Simulation summary

Crystal & System & Functional & Remark & Result \\
\hline
α-cristobalite SiO$_{2}$ (101) with silanol number α$_{OH}$ = 4.9 nm⁻² (single silanols) & N atom (in C6H18HfN3OZn; bonded to 2 C and Hf; one of 2 alike) of the adsorbed product of the step Zn-O-H* + Hf(NMe2)4 → Zn-O-Hf(NMe2)3* + HNMe2 (earlier: ZnMe2 binds at O-H and loses Me as CH4, then H2O replaces the grafted group's Me with OH, releasing CH4), 0.61 nm⁻² coverage & r2SCAN ΔSCF on r2SCAN+rVV10 geometries & its lab check passed, but had no case like this; the product may have lower forms & core-level N 1s binding energy (from the vacuum level of the adsorbate-free surface, calibrated to one measured line) 403.65 eV \\
clean Ru(0001) & N atom (in C6H18N3Sn; bonded to 2 C and Sn, and to Ru of the surface; one of 2 alike) of reacted Sn(NMe2)4 (split into C6H18N3Sn (on Ru) and C2H6N (on Ru)), 0.99 nm⁻² coverage & PBEsol ΔSCF on r2SCAN+rVV10 geometries & its lab check passed, but had no case like this; other products may be lower & core-level N 1s binding energy (from the Fermi level, calibrated to one measured line) 398.56 eV \\
clean TiN(100) surface & surface N atom (bonded to 5 Ti, and to N of the adsorbate; level with the adsorbate-free surface's top heavy atom) beside reacted NF3 (split into N (on N and Ti) and 3 × F (on Ti)), 0.86 nm⁻² coverage & PBEsol ΔSCF on r2SCAN+rVV10 geometries & its lab check passed, but had no case like this; other products may be lower & core-level N 1s binding energy (from the Fermi level, calibrated to one measured line) 398.47 eV; core-level N 1s binding-energy shift (relative to the substrate's own line) 1.04 eV \\
amorphous HfO2 and amorphous SiO2 between TiN(001) electrodes with 1.7 more O per nm² & N atom (bonded to 6 Ti at 1.91 to 2.47 Å; 2.2 Å from the defect's centre; 1.8 Å into the electrode from the electrode's outer plane against the amorphous HfO2) at interstitial O (3.2 Å into the electrode from the electrode's outer plane against the amorphous HfO2) in a stack & PBEsol ΔSCF on r2SCAN geometries & atoms' shifts narrowly missed their lab check; one small model of the interface & core-level N 1s binding energy (from the Fermi level, calibrated to one measured line) 396.94 eV; core-level N 1s binding-energy shift (relative to the mean line inside the electrode without the defect) -0.46 eV; initial-state part of the N 1s shift (relative to the mean line inside the electrode without the defect) -0.33 eV; final-state (screening) part of the N 1s shift (relative to the mean line inside the electrode without the defect) -0.13 eV \\
(0001)-oriented β-Si$_{3}$N$_{4}$ with surface concentrations of 6.0 × 10¹⁴ NH$_{2}$/cm² and 6.0 × 10¹⁴ NH/cm² & surface N atom (bonded to 2 H and Si, and to Si of the adsorbate; donating an H bond to N; level with the adsorbate-free surface's top heavy atom) beside intact adsorbed SiH2, 0.67 nm⁻² coverage & r2SCAN ΔSCF on r2SCAN+rVV10 geometries & its lab check passed, but had no case like this & core-level N 1s binding energy (from the vacuum level of the adsorbate-free surface, calibrated to one measured line) 403.05 eV; core-level N 1s binding-energy shift (relative to the substrate's own line) 2.63 eV; initial-state part of the N 1s shift (relative to the substrate's own line) 1.99 eV; final-state (screening) part of the N 1s shift (relative to the substrate's own line) 0.64 eV \\
clean Ir(111) & N atom (bonded to 2 C and Ta; N-C 1.45 to 1.47 Å, N-Ta 2.06 Å) of intact adsorbed Ta(NMe2)5, 0.98 nm⁻² coverage & r2SCAN ΔSCF on r2SCAN+rVV10 geometries & its lab check passed, but had no case like this; partly dissociated, with a bond stretched by over 18% & core-level N 1s binding energy (from the Fermi level, calibrated to one measured line) 397.72 eV \\
Mo(110)-(2×1)-O (θ = 1/2, 3-fold hollow sites) & N atom (bonded to 2 C and Sn, and to Mo of the surface; one of 2 alike) of intact adsorbed Sn(NMe2)4, 0.89 nm⁻² coverage & r2SCAN ΔSCF on r2SCAN+rVV10 geometries & its lab check passed, but had no case like this & core-level N 1s binding energy (from the Fermi level, calibrated to one measured line) 398.41 eV \\
hydroxylated monoclinic HfO2(-111), with 2.3 terminal OH and 2.3 bridging OH per nm² & N atom (bonded to 3 C, and to Hf of the surface) of intact adsorbed NMe3, coverage 0.76 per nm² & PBEsol ΔSCF on r2SCAN+rVV10 geometries & its lab check passed, but had no case like this & core-level N 1s binding energy (from the vacuum level of the adsorbate-free surface, calibrated to one measured line) 404.93 eV \\
TiN(001)/a-Al$_{2}$O$_{3}$/TiN(001) MIM structure with 5.2 added oxygen atoms per nm² & N atom (bonded to 5 Ti at 2.04 to 2.16 Å; 4.0 Å from the defect's centre; in the electrode's outer plane) at Y on Al's site (3.6 Å into the amorphous Al2O3 from the electrode's outer plane) in a stack & r2SCAN ΔSCF & atoms' shifts narrowly missed their lab check; one small model of the interface; the stack has a lower, rebuilt form; includes a wider rearrangement of the stack; atoms move off their sites & core-level N 1s binding energy (from the Fermi level, calibrated to one measured line) 396.30 eV; core-level N 1s binding-energy shift (relative to the mean line inside the electrode without the defect) -0.99 eV \\
pristine CoSi$_{2}$(111) terminated by a complete Si–Co–Si triple layer & N atom (bonded to 2 C and Sn, and to Si of the surface; N-C 1.48 to 1.49 Å, N-Sn 2.33 Å, N-surface Si 1.94 Å) of intact adsorbed Sn(NMe2)4, 0.91 nm⁻² coverage & PBEsol ΔSCF on r2SCAN+rVV10 geometries & its lab check passed, but had no case like this; partly dissociated, with a bond stretched by over 18%; at best metastable, as a reacted form is lower & core-level N 1s binding energy (from the Fermi level, calibrated to one measured line) 399.33 eV \\
Si(100)-(2×1), with one F on each dimer atom & N atom (in C5H5N; bonded to 2 C, and to Si of the surface) of reacted pyridine (inserted into a surface Si-Si bond), coverage 0.85 per nm² & r2SCAN ΔSCF on r2SCAN+rVV10 geometries & other products may be lower & core-level N 1s binding energy (from the vacuum level of the adsorbate-free surface, calibrated to one measured line) 404.72 eV \\
clean InP(110) surface & N atom (in C6H18HfN3; bonded to 2 C and Hf; one of 2 alike) of the adsorbed product of the step Hf(NMe2)4 → Hf(NMe2)3* + NMe2*, 0.68 nm⁻² coverage & HSE06 ΔSCF on r2SCAN+rVV10 geometries & its lab check passed, but had no case like this; the product may have lower forms & core-level N 1s binding energy (from the vacuum level of the adsorbate-free surface, calibrated to one measured line) 403.22 eV \\
NiSi(010) (clean surface, Pnma indexing, b = shortest axis) & N atom (bonded to 3 Si, and to Si of the surface) of intact adsorbed trisilylamine, 0.89 nm⁻² coverage & RPBE ΔSCF on r2SCAN+rVV10 geometries & its lab check passed, but had no case like this; the thin slab distorts; the surface is metastable, as it has a lower form; partly dissociated, with a bond stretched by over 18%; at best metastable, as a reacted form is lower & core-level N 1s binding energy (from the Fermi level, calibrated to one measured line) 398.57 eV \\
monoclinic ZrO$_{2}$(-111) hydroxylated to 4.5 bridged OH groups/nm² & N atom (in C11H24HfN3; bonded to H, 2 C and Hf; donating an H bond to O) of reacted HfCp(NMe2)3 (turned into C11H24HfN3 (with H from the slab, on O)), 0.75 nm⁻² coverage & r2SCAN ΔSCF on r2SCAN+rVV10 geometries & its lab check passed, but had no case like this; other products may be lower & core-level N 1s binding energy (from the vacuum level of the adsorbate-free surface, calibrated to one measured line) 403.92 eV \\
TiN(001)/a-HfO$_{2}$/TiN(001) MIM structure with 5.2 added oxygen atoms per nm² & N atom (bonded to 5 Ti at 2.12 to 2.18 Å and 1 La at 2.98 Å; bonded to the added La; in the electrode's outer plane) at La on Hf's site (2.9 Å into the amorphous HfO2 from the electrode's outer plane) in a stack & PBEsol ΔSCF on r2SCAN geometries & atoms' shifts narrowly missed their lab check; one small model of the interface; the stack has a lower, rebuilt form; includes a wider rearrangement of the stack; atoms move off their sites & core-level N 1s binding energy (from the Fermi level, calibrated to one measured line) 396.75 eV; core-level N 1s binding-energy shift (relative to the mean line inside the electrode without the defect) -0.75 eV; initial-state part of the N 1s shift (relative to the mean line inside the electrode without the defect) -0.63 eV; final-state (screening) part of the N 1s shift (relative to the mean line inside the electrode without the defect) -0.12 eV \\